Calculated properties

With DFT-r2SCAN, we obtain for an O atom (bonded to 1 In and 2 Zn; 3.29 Å from the defect) at an O vacancy holding two H (charge 0; as two H on metals; the missing O was bonded to 2 In and 1 Ga; nearest metals Ga at 1.9 Å, In at 2.3 Å, In at 2.3 Å, In at 3.5 Å and Zn at 4.0 Å) in underdense amorphous InGaZnO₄ of density 4.75 g/cm³ (remark: not checked against measurements; a learned potential made the glass; with the core hole its sign may differ) an O 1s BE shift (initial state only) vs. mean O BE of the defect-free film of -0.36 eV and an O 1s BE shift (initial state only, same atom, defective minus pristine) of -0.09 eV.

With DFT-r2SCAN, we obtain for an O atom (bonded to 2 In and 1 Zn; 2.56 Å from the defect) at an O vacancy (charge +2; the missing O was bonded to 3 In; nearest metals In at 2.1 Å, In at 2.2 Å, In at 2.6 Å, In at 2.7 Å and Zn at 3.6 Å) in amorphous mixed oxide of indium, gallium and zinc in the atomic proportions 3:1:2 (remark: not checked against measurements; a learned potential made the glass; without the cell's charged background, about 0.2 eV higher per unit of positive charge; with the core hole its sign may differ) an O 1s BE shift (initial state only) vs. mean O BE of the defect-free film of -0.20 eV and an O 1s BE shift (initial state only, same atom, defective minus pristine) of 0.07 eV.

Calculations on an O atom (bonded to 3 Ga; 2.45 Å from the defect) at an O vacancy holding one H (charge -1; as H on metal; the missing O was bonded to 3 Ga; nearest metals Ga at 1.7 Å, Ga at 1.9 Å, Ga at 2.3 Å, Ga at 3.4 Å and Ga at 3.6 Å) in amorphous form of Ga₂O₃ with DFT-r2SCAN (remark: not checked against measurements; a learned potential made the glass; metals trap two of the electrons, and in HSE06 such forms are almost never as stable as charge +1; without the cell's charged background, about 0.2 eV higher per unit of positive charge; with the core hole its sign may differ) yield an O 1s BE shift (initial state only) vs. mean O BE of the defect-free film of 0.32 eV and an O 1s BE shift (initial state only, same atom, defective minus pristine) of -0.58 eV.

With DFT-r2SCAN, we obtain for an O atom (bonded to 1 In and 3 Zn; 3.49 Å from the defect) (the lower in shift of 2 such) at an O vacancy holding one H (charge -1; as H on metal; the missing O was bonded to 2 In and 2 Zn; nearest metals Zn at 1.8 Å, In at 2.0 Å, Zn at 2.3 Å, In at 2.7 Å and In at 3.7 Å) in amorphous mixed oxide of indium, gallium and zinc in the atomic proportions 5:1:6 (remark: not checked against measurements; a learned potential made the glass; it may ionize in a larger cell; metals trap two of the electrons, and in HSE06 such forms are almost never as stable as charge +1; without the cell's charged background, about 0.2 eV higher per unit of positive charge; with the core hole its sign may differ) an O 1s BE shift (initial state only) vs. mean O BE of the defect-free film of -0.08 eV and an O 1s BE shift (initial state only, same atom, defective minus pristine) of -0.24 eV.

With DFT-r2SCAN, we obtain for an O atom (bonded to 2 In, 1 Ga and 1 Zn; 3.02 Å from the defect) at an O vacancy (charge 0; the missing O was bonded to 3 In and 1 Ga; nearest metals In at 1.5 Å, In at 1.9 Å, Ga at 2.4 Å, In at 2.8 Å and Zn at 3.2 Å) in amorphous mixed oxide of indium, gallium and zinc in the atomic proportions 2:1:1 (remark: not checked against measurements; a learned potential made the glass; includes a lasting rearrangement of the glass; with the core hole its sign may differ) an O 1s BE shift (initial state only) vs. mean O BE of the defect-free film of 0.74 eV and an O 1s BE shift (initial state only, same atom, defective minus pristine) of 0.50 eV.

Calculations on an O atom (bonded to 2 In, 1 Ga and 1 Zn; to 2 In, 2 Ga and 1 Zn without the defect; 2.46 Å from the defect) at an O vacancy holding one H (charge +1; as H on metal; the missing O was bonded to 2 In and 1 Ga; nearest metals Ga at 1.7 Å, In at 2.2 Å, In at 2.3 Å, Zn at 2.7 Å and Zn at 3.5 Å) in amorphous mixed oxide of indium, gallium and zinc in the atomic proportions 4:2:3 with DFT-r2SCAN (remark: not checked against measurements; a learned potential made the glass; without the cell's charged background, about 0.2 eV higher per unit of positive charge; with the core hole its sign may differ) yield an O 1s BE shift (initial state only) vs. mean O BE of the defect-free film of 0.01 eV and an O 1s BE shift (initial state only, same atom, defective minus pristine) of 0.21 eV.

Calculations on an O atom (bonded to 1 In and 3 Zn; 3.50 Å from the defect) at an O vacancy holding two H (charge +2; as one H on metal and a hydroxyl; the missing O was bonded to 2 Ga and 1 Zn; nearest metals Ga at 1.8 Å, Zn at 1.9 Å, Ga at 2.0 Å, Ga at 3.2 Å and Ga at 3.4 Å) in amorphous mixed oxide of indium, gallium and zinc in the atomic proportions 1:1:4 with DFT-r2SCAN (remark: not checked against measurements; a learned potential made the glass; without the cell's charged background, about 0.2 eV higher per unit of positive charge; with the core hole its sign may differ) yield an O 1s BE shift (initial state only) vs. mean O BE of the defect-free film of -0.06 eV and an O 1s BE shift (initial state only, same atom, defective minus pristine) of 0.17 eV.

Calculations on an O atom (bonded to 2 In and 1 Ga; to 2 In, 1 Ga and 1 Zn without the defect; 3.43 Å from the defect) at an O vacancy (charge +2; the missing O was bonded to 2 In and 2 Zn; nearest metals Zn at 2.1 Å, In at 2.1 Å, In at 2.5 Å, Zn at 2.7 Å and Zn at 3.3 Å) in amorphous mixed oxide of indium, gallium and zinc in the atomic proportions 1:1:2 with DFT-r2SCAN (remark: not checked against measurements; a learned potential made the glass; without the cell's charged background, about 0.2 eV higher per unit of positive charge; with the core hole its sign may differ) yield an O 1s BE shift (initial state only) vs. mean O BE of the defect-free film of 0.04 eV and an O 1s BE shift (initial state only, same atom, defective minus pristine) of -0.15 eV.